Simulation summary

We ran DFT-PBEsol on CaLa2Ni4Ga2 (space group C2/m) (+2.25% shear strain between [001] and [010]) and found that its DOS within ~0.2 eV of EF is 0.624 states/eV per atom, its E_strained − E_unstrained is 1.255 meV atom⁻¹ and its σ_shear is 0.931 GPa.

When Zr3Ti3Sn2Si (space group P-62m) is calculated with r²SCAN+SOC, the DOS within ~0.2 eV of EF is 0.515 states/eV per atom.

When hexagonal Ti3Cu2In3 (space group P-62m) ((0001) plane strained biaxially by +1.6%) is calculated with DFT-r2SCAN, the DOS within ~0.2 eV of EF is 0.620 states/eV per atom, the spin polarisation near the Fermi level is -57.56 % and the maximum site-projected spin moment is 0.274 μB.

When trigonal CdSnS (space group P3m1) ((0001) plane strained biaxially by -1.2%) is calculated with mTASK, the DOS within ~0.2 eV of EF is 0.281 states/eV per atom and the Fermi-surface average of vF is 8.252 10⁵ m/s.

When orthorhombic CaPdSn2 (space group Cmcm) (in the unit cell of BaPdSn2) is calculated with rev-vdW-DF2, the DOS within ~0.2 eV of EF is 0.518 states/eV per atom.

When PtAl (space group R-3m) (on the lattice of PtCu) is calculated with DFT (LDA), the DOS within ~0.2 eV of EF is 0.353 states/eV per atom and the Fermi-surface average of vF is 7.582 10⁵ m/s.

When tetragonal NbTaGe (space group I4/mmm) is calculated with DFT-r2SCAN, the DOS within ~0.2 eV of EF is 0.511 states/eV per atom.

We ran DFT-r2SCAN on tetragonal Co2Pd2Ni (space group I4mm) and found that its DOS within ~0.2 eV of EF is 0.919 states/eV per atom, its spin polarisation near the Fermi level is -65.04 %, its maximum site-projected spin moment is 2.104 μB and its orbital magnetic moment of the most magnetic element is 0.094 μB.

We ran DFT-PBEsol on tetragonal Li4Zn5 (space group I4/mmm) and found that its DOS within ~0.2 eV of EF is 0.276 states/eV per atom.

When YbCuIn5 (space group P4/mmm) is calculated with DFT-PBEsol (remark: doubtful), the DOS within ~0.2 eV of EF is 0.371 states/eV per atom.

When CaAuZn3 (space group I4mm) is calculated with DFT-HSE06, the DOS within ~0.2 eV of EF is 0.398 states/eV per atom.

When rhombohedral Mg2Be2ZnTe5 (space group R3m) is calculated with DFT-r2SCAN, the DOS within ~0.2 eV of EF is 0.210 states/eV per atom.

When orthorhombic In2Ga3As2Bi3 (space group Imm2) ((001) plane strained biaxially by -0.75%) is calculated with SOGGA, the DOS within ~0.2 eV of EF is 0.117 states/eV per atom.

When orthorhombic V5CdC2 (space group Immm) is calculated with DFT-PBEsol, the DOS within ~0.2 eV of EF is 0.597 states/eV per atom, the VRH shear modulus G is 93.45 GPa, the VRH-averaged elastic modulus E is 244.8 GPa, the VRH Poisson's ratio is 0.309, the aggregate compressional wave velocity VP is 6.982 km/s and the polycrystalline transverse sound velocity is 3.668 km/s.

When orthorhombic TaMoCo3Ni3 (space group Amm2) is calculated with LDA (VWN), the DOS within ~0.2 eV of EF is 0.635 states/eV per atom.

When rhombohedral SrNiCuSi (space group R3m) is calculated with DFT-HSE06, the DOS within ~0.2 eV of EF is 0.335 states/eV per atom and the Fermi-surface average of vF is 7.576 10⁵ m/s.

When monoclinic Cr2W5 (space group C2/m) ((010) plane strained biaxially by +2.4%) is calculated with rMS-RPBEl, the DOS within ~0.2 eV of EF is 0.519 states/eV per atom.

We ran DFT-r2SCAN on monoclinic WMo3 (space group P2/m) (uniaxially strained by +1.5% along [001]) and found that its DOS within ~0.2 eV of EF is 0.530 states/eV per atom, its Fermi-surface average of vF is 7.500 10⁵ m/s, its E_strained − E_unstrained is 3.697 meV atom⁻¹ and its axial stress under uniaxial loading (tensile positive) is 5.128 GPa.

We ran DFT-r2SCAN on rhombohedral LaPt4NiGa2 (space group R-3m) and found that its DOS within ~0.2 eV of EF is 0.681 states/eV per atom.

When tetragonal MnZn2InN (space group P4/mmm) (in the unit cell of MnCo2InN) is calculated with vdW-DF2, the DOS within ~0.2 eV of EF is 0.436 states/eV per atom, the spin polarisation near the Fermi level is -37.12 % and the maximum site-projected spin moment is 2.323 μB.

When YFe2GeP (space group I4mm) (-1.2% uniaxial strain along [110]) is calculated with DFT (LDA), the DOS within ~0.2 eV of EF is 0.594 states/eV per atom.

We ran DFT-PBEsol on Hf2GaN (space group R-3m) (-1.5% uniaxial strain along [11-20]) and found that its DOS within ~0.2 eV of EF is 0.339 states/eV per atom, its Fermi-surface average of vF is 5.155 10⁵ m/s, its E_strained − E_unstrained is 2.715 meV atom⁻¹ and its axial stress under uniaxial loading (tensile positive) is -3.780 GPa.

We ran DFT-PBEsol on PbSrCrSnO6 (space group F-43m) (remark: doubtful: the average over energy may be far from the value at the Fermi level itself, and can even change the other way) and found that its DOS within ~0.2 eV of EF is 0.426 states/eV per atom.

We ran DFT-PBEsol on tetragonal Cu3ZnAl2 (space group P4/mmm) and found that its DOS within ~0.2 eV of EF is 0.217 states/eV per atom and its total energy with respect to the Immm structure is 4.06 meV atom⁻¹.